Relaxed structures from a DFT study of the reaction Si-O-H* + SiMe3(NMe2) → Si-O-SiMe3* + HNMe2 (next cycle's ligand exchange; following O-H* + SiCl4 → O-SiCl3* + HCl and then O-SiCl3* + H2O → O-SiCl2(OH)* + HCl and then O-SiCl2(OH)* + H2O → O-SiCl(OH)2* + HCl and then O-SiCl(OH)2* + H2O → O-Si(OH)3* + HCl; the grafted Si is bonded to one O of the surface) on α-cristobalite SiO2(101) with 4.9 single silanols per nm²

They can include metastable forms, forms that only their symmetry keeps from distorting, and reference structures, such as a clean host or a free molecule. Many lattices were held, and may come from another functional. Learned potentials proposed many of the starting structures, and made any amorphous part.

A slab (5 C, 33 H, 1 N, 67 O and 34 Si atoms), relaxed in r2SCAN+rVV10 with the first 40 atoms held:
140
Lattice="12.8567 0 0 -2.0524 12.6918 0 0 0 27.5" pbc="T T F"
H 7.08 2.814 6
H 3.353 5.987 6
H -0.375 9.16 6
H 8.755 12.333 6
H 1.73 0.184 6.474
H 10.859 3.357 6.474
H 7.132 6.53 6.474
H 3.405 9.703 6.474
O 5.86 1.102 7.332
O 2.133 4.275 7.332
O 11.262 7.448 7.332
O 7.535 10.621 7.332
Si 6.589 2.542 7.355
Si 2.862 5.715 7.355
Si -0.866 8.888 7.355
Si 8.264 12.061 7.355
Si 2.254 0.294 7.843
O 9.266 0.518 7.774
Si 11.383 3.467 7.843
O 5.539 3.691 7.774
Si 7.656 6.64 7.843
O 1.812 6.864 7.774
Si 3.929 9.813 7.843
O 10.942 10.037 7.774
O 0 2.816 7.898
O 9.129 5.989 7.898
O 5.402 9.162 7.898
O 1.675 12.335 7.898
Si 5.232 0.017 8.345
O 2.383 1.84 8.29
Si 1.505 3.19 8.345
O 11.512 5.013 8.29
Si 10.634 6.363 8.345
O 7.785 8.186 8.29
Si 6.907 9.536 8.345
O 4.058 11.358 8.29
O 7.806 2.577 8.414
O 4.078 5.75 8.414
O 0.351 8.923 8.414
O 9.48 12.096 8.414
Si 5.383 4.897 8.845
Si 9.105 1.719 8.852
O 10.411 2.672 8.868
O 6.682 5.855 8.863
Si 1.652 8.066 8.853
O 2.952 9.025 8.866
Si 10.774 11.235 8.85
O -0.774 12.187 8.871
O 1.552 3.796 9.84
O 10.687 7.021 9.815
O 6.94 10.204 9.813
O 5.189 0.6 9.857
O 5.234 4.325 10.345
O 1.482 7.474 10.347
O 10.519 10.64 10.328
O 8.891 1.154 10.351
O 9.313 5.286 11.203
O 5.465 8.555 11.199
O 0.184 2.119 11.34
Si 0.929 3.552 11.305
Si 10.041 6.73 11.257
Si 6.286 9.947 11.258
Si 4.628 0.445 11.366
O 1.772 11.742 11.535
O -0.13 4.739 11.606
O 8.978 7.892 11.609
O 5.283 11.151 11.641
O 3.663 1.689 11.731
Si 11.071 10.781 11.842
Si 9.464 1.329 11.858
Si 5.769 4.594 11.85
Si 1.979 7.673 11.876
O -0.313 10.129 11.926
O 10.931 0.679 11.973
O 7.223 3.944 12.1
O 3.459 7.069 12.113
O 5.904 6.168 12.185
O 9.596 2.886 12.271
Si 4.997 7.495 12.337
O 2.077 9.233 12.277
O -1.629 12.33 12.269
O 5.88 0.518 12.39
Si 12.456 1.023 12.385
O 2.09 3.654 12.428
Si 8.778 4.274 12.358
O 11.207 6.763 12.38
O 7.458 9.92 12.373
Si 1.158 10.553 12.452
Si -0.342 5.879 12.734
Si 8.756 9.029 12.743
Si 3.457 2.88 12.82
O 4.71 3.894 12.834
O 0.941 6.859 12.821
O 10.052 9.993 12.829
Si 5.104 12.297 12.768
O 8.46 0.551 12.86
O 9 4.983 13.811
O 5.211 8.178 13.805
O 12.586 1.624 13.886
O 1.114 10.94 14.004
H 6.124 8.158 14.133
H 9.904 4.936 14.159
O -0.695 5.178 14.165
O 8.366 8.312 14.155
O 4.78 11.619 14.219
O 3.27 2.338 14.332
H 8.721 7.425 14.299
H 4.917 10.666 14.295
H -0.279 4.328 14.357
H 0.189 1.043 14.518
H 3.962 1.732 14.69
H 2.152 1.141 14.882
H -1.061 7.87 14.918
H 1.293 7.936 14.969
H 3.216 12.428 15.051
O 1.836 0.27 15.204
O 4.431 0.165 15.295
Si 1.027 11.909 15.318
H 2.848 8.562 15.532
H -1.272 9.471 15.644
C 1.989 7.937 15.807
C -1.342 8.396 15.835
H 2.358 6.91 15.952
H 10.461 8.171 16.03
O 0.862 11.041 16.641
H 0.07 5.544 16.688
H 1.067 10.045 16.715
N 1.339 8.469 17.005
Si -0.314 7.91 17.311
C -0.337 6.06 17.561
H 11.497 5.697 17.706
H 3.149 9.076 17.886
C 2.264 8.48 18.138
H 0.245 5.76 18.437
H 2.605 7.469 18.407
H -0.755 9.884 18.724
C -0.925 8.808 18.824
H 10.854 8.65 18.936
H 1.792 8.935 19.009
H -0.449 8.466 19.747

A slab (5 C, 33 H, 1 N, 67 O and 34 Si atoms), relaxed in r2SCAN+rVV10 with the first 40 atoms held:
140
Lattice="12.8567 0 0 -2.0524 12.6918 0 0 0 27.5" pbc="T T F"
H 7.08 2.814 6
H 3.353 5.987 6
H -0.375 9.16 6
H 8.755 12.333 6
H 1.73 0.184 6.474
H 10.859 3.357 6.474
H 7.132 6.53 6.474
H 3.405 9.703 6.474
O 5.86 1.102 7.332
O 2.133 4.275 7.332
O 11.262 7.448 7.332
O 7.535 10.621 7.332
Si 6.589 2.542 7.355
Si 2.862 5.715 7.355
Si -0.866 8.888 7.355
Si 8.264 12.061 7.355
Si 2.254 0.294 7.843
O 9.266 0.518 7.774
Si 11.383 3.467 7.843
O 5.539 3.691 7.774
Si 7.656 6.64 7.843
O 1.812 6.864 7.774
Si 3.929 9.813 7.843
O 10.942 10.037 7.774
O 0 2.816 7.898
O 9.129 5.989 7.898
O 5.402 9.162 7.898
O 1.675 12.335 7.898
Si 5.232 0.017 8.345
O 2.383 1.84 8.29
Si 1.505 3.19 8.345
O 11.512 5.013 8.29
Si 10.634 6.363 8.345
O 7.785 8.186 8.29
Si 6.907 9.536 8.345
O 4.058 11.358 8.29
O 7.806 2.577 8.414
O 4.078 5.75 8.414
O 0.351 8.923 8.414
O 9.48 12.096 8.414
Si 5.382 4.895 8.847
Si 10.773 11.236 8.847
Si 9.105 1.719 8.852
O 10.411 2.672 8.868
O 6.682 5.853 8.866
Si 1.652 8.066 8.854
O 2.953 9.023 8.867
O -0.774 12.187 8.871
O 5.231 0.64 9.84
O 10.685 7.014 9.819
O 6.933 10.191 9.819
O 1.53 3.778 9.852
O 5.216 4.32 10.345
O 10.503 10.637 10.318
O 8.899 1.15 10.35
O 1.485 7.476 10.352
O 9.316 5.266 11.201
O 5.476 8.514 11.206
Si 4.611 0.408 11.314
Si 0.919 3.54 11.327
Si 10.037 6.715 11.259
Si 6.28 9.919 11.262
O 1.76 11.692 11.314
O 0.139 2.124 11.372
O 8.962 7.867 11.609
O 5.264 11.111 11.646
O 3.628 1.628 11.707
O -0.108 4.748 11.653
Si 11.058 10.771 11.83
Si 9.443 1.316 11.868
Si 5.747 4.551 11.857
Si 1.969 7.688 11.884
O -0.324 10.121 11.896
O 10.904 0.657 12.02
O 7.214 3.921 12.081
O 3.444 7.081 12.148
O 5.865 6.12 12.224
O 9.584 2.871 12.288
O 2.07 9.251 12.272
Si 1.159 10.589 12.343
O -1.643 12.318 12.265
O 5.81 0.429 12.405
Si 12.436 1.006 12.407
O 2.092 3.603 12.441
Si 8.765 4.26 12.353
O 11.196 6.758 12.386
Si 4.994 7.471 12.353
O 7.446 9.898 12.38
Si 8.75 9.009 12.74
O 8.404 0.548 12.843
Si 3.445 2.799 12.82
O 4.709 3.804 12.831
Si -0.343 5.9 12.766
O 0.931 6.894 12.843
O 10.038 9.981 12.807
Si 5.072 12.259 12.771
O 8.965 4.982 13.804
O 5.233 8.16 13.818
O 1.185 11.173 13.819
O 12.598 1.581 13.916
H 6.156 8.154 14.118
H 9.859 4.932 14.174
O -0.689 5.228 14.211
O 8.372 8.298 14.158
O 4.799 11.583 14.234
O 3.253 2.224 14.319
H 8.718 7.407 14.299
H 4.939 10.63 14.293
H -0.257 4.395 14.43
H 0.143 0.965 14.551
H -0.38 8.786 14.562
H 3.942 1.634 14.703
H 2.096 1.02 15.042
H 2.129 8.679 14.952
H -1.305 10.187 15.086
H 3.224 12.408 15.155
Si 1.063 11.812 15.318
O 1.835 0.143 15.384
C -0.977 9.189 15.39
O 4.441 0.101 15.466
H 10.994 8.553 15.477
H 1.695 7.072 15.577
H 3.375 7.656 15.707
C 2.323 7.95 15.74
O 1.009 10.662 16.396
H -0.221 6.623 16.889
N 1.979 8.554 17.046
Si 0.038 9.211 16.983
H 2.459 9.45 17.1
C -0.502 7.441 17.564
H 11.259 7.457 17.582
H 1.972 6.711 18.059
H 3.507 7.601 18.151
C 2.417 7.698 18.161
H -0.841 11.191 18.211
C -0.555 10.172 18.484
H -0.184 7.168 18.576
H -1.389 9.679 18.99
H 2.098 8.135 19.107
H 0.259 10.264 19.214

A slab (5 C, 33 H, 1 N, 67 O and 34 Si atoms), relaxed in r2SCAN+rVV10 with the first 40 atoms held:
140
Lattice="12.8567 0 0 -2.0524 12.6918 0 0 0 27.5" pbc="T T F"
H 7.08 2.814 6
H 3.353 5.987 6
H -0.375 9.16 6
H 8.755 12.333 6
H 1.73 0.184 6.474
H 10.859 3.357 6.474
H 7.132 6.53 6.474
H 3.405 9.703 6.474
O 5.86 1.102 7.332
O 2.133 4.275 7.332
O 11.262 7.448 7.332
O 7.535 10.621 7.332
Si 6.589 2.542 7.355
Si 2.862 5.715 7.355
Si -0.866 8.888 7.355
Si 8.264 12.061 7.355
Si 2.254 0.294 7.843
O 9.266 0.518 7.774
Si 11.383 3.467 7.843
O 5.539 3.691 7.774
Si 7.656 6.64 7.843
O 1.812 6.864 7.774
Si 3.929 9.813 7.843
O 10.942 10.037 7.774
O 0 2.816 7.898
O 9.129 5.989 7.898
O 5.402 9.162 7.898
O 1.675 12.335 7.898
Si 5.232 0.017 8.345
O 2.383 1.84 8.29
Si 1.505 3.19 8.345
O 11.512 5.013 8.29
Si 10.634 6.363 8.345
O 7.785 8.186 8.29
Si 6.907 9.536 8.345
O 4.058 11.358 8.29
O 7.806 2.577 8.414
O 4.078 5.75 8.414
O 0.351 8.923 8.414
O 9.48 12.096 8.414
Si 5.382 4.895 8.846
Si 10.774 11.236 8.847
Si 9.105 1.719 8.852
O 10.41 2.672 8.867
O 6.682 5.853 8.864
Si 1.652 8.066 8.853
O 2.953 9.023 8.866
O -0.775 12.188 8.87
O 5.23 0.64 9.839
O 10.684 7.015 9.819
O 6.932 10.195 9.817
O 1.528 3.78 9.851
O 8.898 1.147 10.348
O 5.218 4.32 10.344
O 1.486 7.475 10.35
O 10.512 10.636 10.319
O 9.315 5.274 11.205
O 5.475 8.521 11.204
Si 4.611 0.417 11.315
Si 0.918 3.548 11.327
Si 10.037 6.721 11.261
Si 6.278 9.926 11.26
O 1.755 11.704 11.325
O 0.135 2.134 11.376
O 8.965 7.876 11.61
O 5.263 11.119 11.646
O 3.63 1.641 11.703
O -0.106 4.759 11.654
Si 11.062 10.777 11.831
Si 9.444 1.317 11.864
Si 5.751 4.556 11.854
Si 1.974 7.693 11.879
O -0.321 10.127 11.911
O 10.905 0.658 12.014
O 7.217 3.924 12.082
O 3.447 7.082 12.141
O 5.87 6.126 12.214
O 9.588 2.874 12.277
O 2.079 9.258 12.258
O -1.639 12.327 12.258
O 5.811 0.44 12.403
Si 12.435 1.011 12.407
O 2.092 3.612 12.44
Si 8.767 4.262 12.354
O 11.197 6.764 12.388
Si 4.996 7.475 12.35
O 7.446 9.906 12.377
Si 1.165 10.593 12.35
Si 8.749 9.02 12.739
O 8.406 0.553 12.842
Si 3.447 2.809 12.818
O 4.71 3.815 12.831
Si -0.339 5.912 12.766
O 0.934 6.908 12.842
O 10.037 9.99 12.806
Si 5.072 12.266 12.771
O 8.97 4.972 13.809
O 5.231 8.159 13.817
O 1.206 11.156 13.835
O 12.592 1.579 13.919
H 6.153 8.152 14.122
H 9.862 4.915 14.182
O -0.679 5.248 14.216
O 8.366 8.313 14.159
O 4.796 11.594 14.234
O 3.254 2.232 14.317
H 8.74 7.439 14.325
H 4.938 10.641 14.302
H -0.213 4.44 14.46
H 0.138 0.963 14.553
H -0.513 8.89 14.586
H 3.944 1.647 14.705
H 2.052 8.722 14.948
H 2.101 1.022 15.016
H -1.343 10.335 15.151
H 3.226 12.414 15.176
Si 1.065 11.816 15.325
O 1.836 0.148 15.362
C -1.067 9.314 15.433
O 4.439 0.108 15.476
H 1.592 7.104 15.525
H 10.871 8.729 15.531
H 3.282 7.656 15.67
C 2.234 7.966 15.713
O 0.997 10.68 16.419
H -0.373 6.679 16.82
N 1.902 8.535 17.038
Si -0.012 9.249 17
H 2.407 9.415 17.123
C -0.612 7.481 17.53
H 11.15 7.537 17.568
H 1.845 6.657 17.98
H 3.4 7.507 18.116
C 2.313 7.629 18.123
H -0.844 11.202 18.292
H -0.289 7.159 18.525
C -0.516 10.19 18.544
H 1.996 8.038 19.083
H -1.3 9.683 19.111
H 0.349 10.308 19.209

A slab (5 C, 33 H, 1 N, 67 O and 34 Si atoms), relaxed in r2SCAN+rVV10 with the first 40 atoms held:
140
Lattice="12.8567 0 0 -2.0524 12.6918 0 0 0 27.5" pbc="T T F"
H 7.08 2.814 6
H 3.353 5.987 6
H -0.375 9.16 6
H 8.755 12.333 6
H 1.73 0.184 6.474
H 10.859 3.357 6.474
H 7.132 6.53 6.474
H 3.405 9.703 6.474
O 5.86 1.102 7.332
O 2.133 4.275 7.332
O 11.262 7.448 7.332
O 7.535 10.621 7.332
Si 6.589 2.542 7.355
Si 2.862 5.715 7.355
Si -0.866 8.888 7.355
Si 8.264 12.061 7.355
Si 2.254 0.294 7.843
O 9.266 0.518 7.774
Si 11.383 3.467 7.843
O 5.539 3.691 7.774
Si 7.656 6.64 7.843
O 1.812 6.864 7.774
Si 3.929 9.813 7.843
O 10.942 10.037 7.774
O 0 2.816 7.898
O 9.129 5.989 7.898
O 5.402 9.162 7.898
O 1.675 12.335 7.898
Si 5.232 0.017 8.345
O 2.383 1.84 8.29
Si 1.505 3.19 8.345
O 11.512 5.013 8.29
Si 10.634 6.363 8.345
O 7.785 8.186 8.29
Si 6.907 9.536 8.345
O 4.058 11.358 8.29
O 7.806 2.577 8.414
O 4.078 5.75 8.414
O 0.351 8.923 8.414
O 9.48 12.096 8.414
Si 5.384 4.897 8.843
Si 10.772 11.236 8.845
Si 9.104 1.718 8.853
O 10.41 2.67 8.868
O 6.682 5.854 8.864
Si 1.651 8.065 8.857
O 2.952 9.023 8.866
O -0.773 12.185 8.871
O 5.221 0.622 9.848
O 1.544 3.781 9.849
O 10.687 7.018 9.816
O 6.944 10.207 9.813
O 8.882 1.146 10.348
O 5.233 4.317 10.34
O 10.497 10.639 10.318
O 1.479 7.481 10.356
O 9.354 5.253 11.205
O 5.501 8.515 11.166
Si 4.633 0.406 11.337
O 0.166 2.101 11.342
Si 0.926 3.528 11.319
Si 10.062 6.707 11.264
Si 6.3 9.919 11.257
O 1.78 11.693 11.395
O -0.108 4.725 11.649
O 8.982 7.85 11.63
O 3.654 1.631 11.731
O 5.278 11.099 11.664
Si 5.781 4.568 11.842
Si 11.065 10.769 11.822
Si 9.449 1.298 11.859
Si 1.984 7.666 11.887
O -0.319 10.113 11.872
O 10.915 0.641 11.966
O 7.241 3.928 12.079
O 3.472 7.073 12.095
O 5.903 6.136 12.198
O 9.596 2.85 12.285
Si 5.015 7.479 12.318
O 2.069 9.228 12.296
O -1.634 12.313 12.27
O 5.846 0.445 12.408
Si 12.436 1.002 12.385
O 2.1 3.594 12.437
Si 8.795 4.249 12.356
O 11.233 6.76 12.378
O 7.474 9.889 12.37
Si 1.154 10.557 12.369
Si 8.771 9.002 12.749
Si 3.476 2.833 12.806
O 4.733 3.836 12.82
Si -0.325 5.877 12.769
O 0.972 6.84 12.844
O 10.069 9.967 12.817
Si 5.088 12.247 12.79
O 8.435 0.519 12.854
O 9.007 4.961 13.809
O 5.239 8.184 13.77
O 12.549 1.595 13.888
O 1.1 11.087 13.875
H 6.142 8.146 14.121
H 9.909 4.917 14.161
O -0.715 5.187 14.193
O 8.408 8.312 14.181
O 4.771 11.58 14.246
O 3.31 2.294 14.333
H 8.755 7.424 14.331
H 4.897 10.625 14.328
H -0.261 4.373 14.439
H -0.781 8.698 14.434
H 0.197 1.038 14.509
H 4.038 1.793 14.741
H 2.175 1.177 14.871
O 1.792 0.329 15.189
H 2.578 9.065 15.283
H 10.424 11.144 15.26
Si 0.893 11.871 15.282
H 3.117 12.23 15.257
C -0.719 8.377 15.479
H 11.333 7.653 15.649
H 0.232 7.856 15.63
O 2.303 12.64 15.595
H 3.536 7.697 15.858
C 3.219 8.715 16.099
H 4.134 9.339 16.12
C 10.444 10.788 16.294
H 9.558 10.159 16.435
O 0.456 10.815 16.405
Si -0.863 9.816 16.647
H 10.354 11.657 16.952
N 2.487 8.722 17.349
H 2.089 9.643 17.498
H 3.627 7.3 18.37
C -0.805 9.266 18.418
C 3.322 8.347 18.476
H 0.088 8.662 18.6
H 4.242 8.953 18.567
H 11.177 8.654 18.66
H -0.798 10.119 19.103
H 2.757 8.439 19.406

A slab (5 C, 33 H, 1 N, 67 O and 34 Si atoms), relaxed in r2SCAN+rVV10 with the first 40 atoms held:
140
Lattice="12.8567 0 0 -2.0524 12.6918 0 0 0 27.5" pbc="T T F"
H 7.08 2.814 6
H 3.353 5.987 6
H -0.375 9.16 6
H 8.755 12.333 6
H 1.73 0.184 6.474
H 10.859 3.357 6.474
H 7.132 6.53 6.474
H 3.405 9.703 6.474
O 5.86 1.102 7.332
O 2.133 4.275 7.332
O 11.262 7.448 7.332
O 7.535 10.621 7.332
Si 6.589 2.542 7.355
Si 2.862 5.715 7.355
Si -0.866 8.888 7.355
Si 8.264 12.061 7.355
Si 2.254 0.294 7.843
O 9.266 0.518 7.774
Si 11.383 3.467 7.843
O 5.539 3.691 7.774
Si 7.656 6.64 7.843
O 1.812 6.864 7.774
Si 3.929 9.813 7.843
O 10.942 10.037 7.774
O 0 2.816 7.898
O 9.129 5.989 7.898
O 5.402 9.162 7.898
O 1.675 12.335 7.898
Si 5.232 0.017 8.345
O 2.383 1.84 8.29
Si 1.505 3.19 8.345
O 11.512 5.013 8.29
Si 10.634 6.363 8.345
O 7.785 8.186 8.29
Si 6.907 9.536 8.345
O 4.058 11.358 8.29
O 7.806 2.577 8.414
O 4.078 5.75 8.414
O 0.351 8.923 8.414
O 9.48 12.096 8.414
Si 9.105 1.719 8.849
Si 5.382 4.894 8.848
Si 10.773 11.238 8.844
O 10.408 2.674 8.866
O 6.68 5.855 8.863
Si 1.65 8.065 8.858
O 2.955 9.019 8.866
O -0.773 12.184 8.871
O 5.239 0.622 9.843
O 1.551 3.811 9.831
O 10.686 7.017 9.818
O 6.931 10.186 9.823
O 8.899 1.143 10.343
O 5.233 4.308 10.344
O 10.5 10.649 10.324
O 1.459 7.505 10.364
O 9.253 5.335 11.216
Si 4.624 0.43 11.326
O 0.152 2.134 11.291
Si 0.936 3.552 11.299
Si 10.04 6.749 11.264
O 5.487 8.557 11.272
Si 6.294 9.96 11.283
O 1.781 11.705 11.378
O -0.106 4.754 11.614
O 9.017 7.946 11.617
O 3.64 1.663 11.652
O 5.3 11.173 11.65
Si 9.457 1.352 11.849
Si 11.069 10.825 11.82
Si 5.726 4.556 11.864
Si 1.951 7.693 11.898
O -0.325 10.158 11.918
O 10.918 0.697 12.003
O 7.198 3.94 12.146
O 3.431 7.079 12.104
O 9.599 2.92 12.216
O 5.851 6.133 12.202
O 2.052 9.252 12.319
O -1.631 12.368 12.257
O 5.828 0.453 12.409
Si 12.448 1.068 12.38
O 2.094 3.606 12.418
Si 8.757 4.288 12.353
O 11.2 6.749 12.392
Si 4.969 7.478 12.366
O 7.483 9.95 12.383
Si 1.161 10.602 12.386
Si 3.433 2.768 12.84
O 4.684 3.829 12.846
Si -0.339 5.876 12.753
Si 8.779 9.067 12.757
Si 5.108 12.313 12.79
O 8.424 0.626 12.855
O 0.926 6.879 12.855
O 10.076 10.048 12.859
O 9.008 4.951 13.827
O -0.26 1.681 13.867
O 5.122 8.09 13.868
O 1.16 11.189 13.885
H 9.932 4.933 14.126
O -0.701 5.151 14.172
H 6.025 8.272 14.162
O 8.437 8.361 14.185
O 3.336 2.143 14.288
H -0.323 4.273 14.316
H 8.763 7.463 14.32
O 4.985 11.672 14.276
H 0.384 1.2 14.443
H 4.355 10.954 14.39
H 11.164 10.385 14.587
H 6.652 2.91 14.72
H 6.281 5.429 14.711
H 2.433 1.094 14.76
H 3.217 5.16 14.827
O 1.761 0.384 15.102
H 4.31 2.55 15.214
Si 0.2 11.542 15.17
H 6.321 1.26 15.295
O -1.034 10.496 15.283
C 6.368 2.312 15.586
C 6.278 5.456 15.802
C 3.214 5.061 15.916
N 5.029 2.736 16.065
H 6.169 6.505 16.097
H 2.419 4.36 16.185
H 7.253 5.108 16.151
H 2.961 6.039 16.336
H 7.116 2.43 16.375
Si 4.87 4.509 16.544
O 1.107 11.352 16.516
H 4.485 0.787 16.672
H 1.277 10.445 16.781
C 4.52 1.793 17.094
H 3.505 2.077 17.377
H 5.164 1.8 17.975
C 4.978 4.586 18.402
H 4.968 5.636 18.709
H 5.908 4.15 18.778
H 4.143 4.09 18.902

A slab (5 C, 33 H, 1 N, 67 O and 34 Si atoms), relaxed in r2SCAN+rVV10 with the first 40 atoms held:
140
Lattice="12.8567 0 0 -2.0524 12.6918 0 0 0 27.5" pbc="T T F"
H 7.08 2.814 6
H 3.353 5.987 6
H -0.375 9.16 6
H 8.755 12.333 6
H 1.73 0.184 6.474
H 10.859 3.357 6.474
H 7.132 6.53 6.474
H 3.405 9.703 6.474
O 5.86 1.102 7.332
O 2.133 4.275 7.332
O 11.262 7.448 7.332
O 7.535 10.621 7.332
Si 6.589 2.542 7.355
Si 2.862 5.715 7.355
Si -0.866 8.888 7.355
Si 8.264 12.061 7.355
Si 2.254 0.294 7.843
O 9.266 0.518 7.774
Si 11.383 3.467 7.843
O 5.539 3.691 7.774
Si 7.656 6.64 7.843
O 1.812 6.864 7.774
Si 3.929 9.813 7.843
O 10.942 10.037 7.774
O 0 2.816 7.898
O 9.129 5.989 7.898
O 5.402 9.162 7.898
O 1.675 12.335 7.898
Si 5.232 0.017 8.345
O 2.383 1.84 8.29
Si 1.505 3.19 8.345
O 11.512 5.013 8.29
Si 10.634 6.363 8.345
O 7.785 8.186 8.29
Si 6.907 9.536 8.345
O 4.058 11.358 8.29
O 7.806 2.577 8.414
O 4.078 5.75 8.414
O 0.351 8.923 8.414
O 9.48 12.096 8.414
Si 5.383 4.897 8.844
Si 10.773 11.236 8.848
Si 9.104 1.719 8.853
O 10.41 2.671 8.867
O 6.682 5.854 8.863
Si 1.652 8.066 8.854
O 2.952 9.025 8.865
O -0.774 12.186 8.87
O 1.557 3.798 9.838
O 10.692 7.017 9.817
O 6.941 10.2 9.816
O 5.192 0.608 9.854
O 5.23 4.323 10.342
O 1.483 7.476 10.349
O 10.513 10.64 10.325
O 8.887 1.155 10.351
O 9.322 5.274 11.197
O 5.472 8.544 11.195
O 0.187 2.109 11.322
Si 0.93 3.544 11.299
Si 10.049 6.718 11.259
Si 6.293 9.936 11.264
Si 4.633 0.438 11.363
O 1.785 11.728 11.509
O -0.134 4.726 11.6
O 8.985 7.877 11.613
O 3.661 1.673 11.743
O 5.291 11.136 11.656
Si 5.768 4.587 11.847
Si 11.073 10.78 11.834
Si 9.463 1.323 11.858
Si 1.981 7.667 11.879
O -0.311 10.13 11.906
O 10.931 0.675 11.962
O 7.224 3.936 12.086
O 3.463 7.067 12.106
O 5.906 6.158 12.187
O 9.596 2.879 12.277
Si 5.002 7.489 12.337
O 2.069 9.225 12.289
O -1.629 12.328 12.268
O 5.885 0.507 12.387
Si 12.456 1.022 12.374
O 2.089 3.643 12.424
Si 8.776 4.266 12.351
O 11.212 6.75 12.387
O 7.467 9.9 12.377
Si 1.158 10.555 12.437
Si -0.337 5.861 12.735
Si 8.769 9.016 12.746
Si 3.455 2.871 12.823
O 4.71 3.883 12.83
O 0.948 6.838 12.816
O 10.062 9.987 12.825
Si 5.105 12.288 12.777
O 8.463 0.541 12.861
O 8.99 4.986 13.802
O 5.219 8.173 13.802
O 12.582 1.637 13.87
O 1.099 10.973 13.978
H 6.124 8.141 14.145
H 9.884 4.913 14.168
O -0.679 5.141 14.161
O 8.421 8.304 14.17
O 4.775 11.627 14.234
O 3.264 2.345 14.341
H -0.287 4.273 14.319
H 8.723 7.393 14.28
H 4.926 10.68 14.337
H 0.188 1.062 14.506
H 3.953 1.749 14.715
H -0.05 8.308 14.661
H 2.14 1.147 14.874
H 2.106 7.043 14.998
H -1.493 9.225 15.129
H 3.198 12.429 15.12
O 1.815 0.276 15.188
O 4.407 0.165 15.342
Si 1.006 11.911 15.314
H 11.413 7.467 15.38
C -0.841 8.389 15.41
H 2.453 8.725 15.426
C 2.364 7.709 15.825
H 3.353 7.411 16.185
H 0.049 5.474 16.626
H 0.439 10.084 16.623
O 0.888 11.001 16.614
N -0.262 8.626 16.733
Si 1.121 7.622 17.21
H 10.901 9.652 17.447
C 0.591 5.855 17.497
H 1.459 5.207 17.654
C -1.318 8.808 17.731
H 10.899 7.917 17.825
H -0.059 5.755 18.372
H 2.006 9.448 18.619
H -0.883 9.03 18.708
C 1.819 8.38 18.762
H 2.771 7.901 19.01
H 1.164 8.259 19.629

A slab (5 C, 33 H, 1 N, 67 O and 34 Si atoms), relaxed in r2SCAN+rVV10 with the first 40 atoms held:
140
Lattice="12.8567 0 0 -2.0524 12.6918 0 0 0 27.5" pbc="T T F"
H 7.08 2.814 6
H 3.353 5.987 6
H -0.375 9.16 6
H 8.755 12.333 6
H 1.73 0.184 6.474
H 10.859 3.357 6.474
H 7.132 6.53 6.474
H 3.405 9.703 6.474
O 5.86 1.102 7.332
O 2.133 4.275 7.332
O 11.262 7.448 7.332
O 7.535 10.621 7.332
Si 6.589 2.542 7.355
Si 2.862 5.715 7.355
Si -0.866 8.888 7.355
Si 8.264 12.061 7.355
Si 2.254 0.294 7.843
O 9.266 0.518 7.774
Si 11.383 3.467 7.843
O 5.539 3.691 7.774
Si 7.656 6.64 7.843
O 1.812 6.864 7.774
Si 3.929 9.813 7.843
O 10.942 10.037 7.774
O 0 2.816 7.898
O 9.129 5.989 7.898
O 5.402 9.162 7.898
O 1.675 12.335 7.898
Si 5.232 0.017 8.345
O 2.383 1.84 8.29
Si 1.505 3.19 8.345
O 11.512 5.013 8.29
Si 10.634 6.363 8.345
O 7.785 8.186 8.29
Si 6.907 9.536 8.345
O 4.058 11.358 8.29
O 7.806 2.577 8.414
O 4.078 5.75 8.414
O 0.351 8.923 8.414
O 9.48 12.096 8.414
Si 5.381 4.896 8.848
Si 9.105 1.719 8.85
O 10.41 2.671 8.867
O 6.682 5.852 8.864
Si 1.65 8.064 8.854
O 2.952 9.023 8.867
Si 10.775 11.239 8.854
O -0.77 12.185 8.868
O 5.223 0.623 9.846
O 1.549 3.794 9.838
O 10.695 7.017 9.816
O 6.93 10.192 9.82
O 8.893 1.152 10.349
O 5.213 4.327 10.349
O 1.467 7.464 10.343
O 10.517 10.684 10.347
O 9.297 5.269 11.167
Si 10.037 6.709 11.248
O 5.469 8.52 11.201
Si 4.618 0.422 11.329
O 0.203 2.076 11.319
Si 0.923 3.525 11.298
Si 6.286 9.916 11.267
O 1.775 11.704 11.398
O -0.137 4.711 11.599
O 8.967 7.864 11.597
O 3.636 1.648 11.697
O 5.281 11.117 11.662
Si 9.446 1.335 11.86
Si 5.732 4.563 11.865
Si 1.952 7.657 11.877
O -0.327 10.17 11.942
Si 11.051 10.809 11.87
O 10.905 0.683 12.021
O 7.2 3.932 12.093
O 3.437 7.062 12.105
O 5.86 6.132 12.232
O 9.571 2.892 12.279
Si 8.751 4.28 12.333
Si 4.973 7.477 12.346
O 2.054 9.223 12.256
O 5.834 0.458 12.401
Si 12.431 1.065 12.431
O 2.087 3.627 12.417
O 11.186 6.718 12.387
O 7.46 9.887 12.378
Si 1.172 10.567 12.384
O -1.687 12.34 12.373
Si -0.35 5.844 12.737
Si 8.757 8.992 12.741
Si 3.426 2.813 12.815
O 4.697 3.814 12.842
O 0.918 6.845 12.822
O 10.055 9.951 12.82
Si 5.085 12.276 12.771
O 8.417 0.567 12.85
O -0.281 1.814 13.849
O 8.967 5.023 13.776
O 5.18 8.184 13.804
O 1.228 11.07 13.901
H 9.884 5.033 14.092
H -0.341 4.198 14.226
O -0.689 5.1 14.151
H 8.658 7.322 14.218
H 6.084 8.149 14.151
O 8.4 8.252 14.151
O 4.822 11.625 14.25
O 3.19 2.215 14.296
H 4.887 10.664 14.32
H 7.679 11.972 14.645
H 12.105 1.515 14.713
H 3.894 1.673 14.707
H 9.357 11.408 14.692
H 1.874 0.887 15.01
H 9.462 1.702 15.127
H 10.481 3.143 15.095
H 3.303 12.431 15.131
C 8.45 11.54 15.289
Si 1.152 11.825 15.324
O 4.513 0.12 15.441
O 1.883 0.051 15.503
H 8.112 10.545 15.594
C 10.148 2.311 15.722
N 11.309 1.515 16.141
H -0.369 3.236 16.433
O 1.128 10.641 16.433
H 9.594 2.725 16.576
Si 8.813 12.6 16.767
C 12.211 2.321 16.97
H -1.697 11.941 17.14
H 0.268 1.764 17.181
H 8.469 0.364 17.289
H 1.01 10.901 17.349
C 10.246 11.923 17.739
C 9.352 0.056 17.855
H 11.75 2.626 17.921
H 10.037 10.883 18.013
H 7.071 11.781 18.313
H 9.498 0.775 18.668
H 10.421 12.48 18.664
